DFT results

Crystal & Space group & experimental value & Theory & Result \\
\hline
CdGeN$_2$ & I$\bar{4}$2d, tetragonal & - & HSE06 & high-frequency dielectric constant 5.76; refractive index (RI) 2.40; double refraction 0.030; sub-gap reflectivity R 0.169; electronic contribution to the polarizability 7.64 Å³ per formula unit \\
grossular garnet Ca$_3$Al$_2$Si$_3$O$_{12}$ & - & refractive index = 1.734 (grossular, at 589 nm, synthetic) & HSE06 & high-frequency dielectric constant 2.98; refractive index (RI) 1.73; double refraction 0.000; sub-gap reflectivity R 0.071; electronic contribution to the polarizability 19.7 Å³ per formula unit \\
rock-salt SrSe & - & electronic permittivity = 4.24, refractive index = 2.22 (at 589 nm) & r2SCAN and r2SCAN+rVV10 & high-frequency dielectric constant 4.72; ε$_0$ − ε$_∞$ 5.45; refractive index (RI) 2.17; double refraction 0.000; sub-gap reflectivity R 0.136; electronic contribution to the polarizability 8.03 Å³ per formula unit \\
LaMo$_3$(BO$_3$)$_4$ & R32, rhombohedral & - & HSE06 & high-frequency dielectric constant 3.76; refractive index (RI) 1.94; double refraction 0.067; sub-gap reflectivity R 0.102; electronic contribution to the polarizability 25.9 Å³ per formula unit \\
cubic HfO$_2$ & Fm$\bar{3}$m, cubic & HfO2 (phase not stated): electronic permittivity = 4 (refractive index squared), refractive index = 1.95 (infrared) & HSE06 & high-frequency dielectric constant 4.58; refractive index (RI) 2.14; double refraction 0.000; sub-gap reflectivity R 0.132; electronic contribution to the polarizability 4.20 Å³ per formula unit \\
AgSb(PO4)2 & P-3 & - & HSE06 & high-frequency dielectric constant 2.97; refractive index (RI) 1.72; double refraction 0.026; sub-gap reflectivity R 0.071; electronic contribution to the polarizability 14.3 Å³ per formula unit \\
Ba$_2$ZrTiN$_4$ & P4mm, tetragonal & - & r2SCAN & high-frequency dielectric constant 7.16; ε$_0$ − ε$_∞$ 22.8; refractive index (RI) 2.68; double refraction 0.115; sub-gap reflectivity R 0.208; electronic contribution to the polarizability 22.0 Å³ per formula unit \\
Cs$_2$TiGe$_3$O$_9$ & P6$_3$/m, hexagonal & - & HSE06 & high-frequency dielectric constant 3.29; refractive index (RI) 1.81; double refraction 0.079; sub-gap reflectivity R 0.084; electronic contribution to the polarizability 24.3 Å³ per formula unit \\
Ba6Mo3O14 & P3 & - & HSE06 & high-frequency dielectric constant 3.52; refractive index (RI) 1.88; double refraction 0.017; sub-gap reflectivity R 0.093; electronic contribution to the polarizability 45.8 Å³ per formula unit \\
MgCdS$_2$ & P$\bar{4}$m2, tetragonal & - & HSE06 & high-frequency dielectric constant 4.39; refractive index (RI) 2.10; double refraction 0.010; sub-gap reflectivity R 0.125; electronic contribution to the polarizability 12.2 Å³ per formula unit \\
Ba$_5$SrTe$_6$ & C2/m, monoclinic & - & r2SCAN and r2SCAN+rVV10 & high-frequency dielectric constant 5.38; ε$_0$ − ε$_∞$ 5.69; refractive index (RI) 2.32; double refraction 0.001; sub-gap reflectivity R 0.158; electronic contribution to the polarizability 71.7 Å³ per formula unit \\
thiospinel CoRh$_2$S$_4$ & Fd$\bar{3}$m, cubic & - & HSE06 & high-frequency dielectric constant 12.2; refractive index (RI) 3.49; double refraction 0.000; sub-gap reflectivity R 0.308; electronic contribution to the polarizability 22.3 Å³ per formula unit \\